r2SCAN with semicore states gives a Ga atom (bonded to 5 O at 1.86 to 2.08 Å) in non-crystalline InGaZnO4 formed by cooling at 270 kelvin per picosecond (sample 1, generated by quenching, no defect introduced) (remark: such values missed their lab check; a learned potential made the glass) a ⁷¹Ga quadrupolar coupling constant C_Q of 18.2 MHz.